Calculated properties

formula & space group & case & theory & remark & result \\
\hline
Ba$_{2}$Pt$_{2}$Al intermetallic & R$\bar{3}$m & (10$\bar{1}$0) facet, 5.0 Å thick film & GGA-PBEsol & doubtful: the cells may differ in a second way, such as a distortion that only some of them made, so their differences needn't come from the stated change & surface energy per unit area 0.8 J m⁻² \\
RhInBi & F-43m & - & MACE-MPA-0 (machine-learned potential) & - & incompressibility 64 GPa \\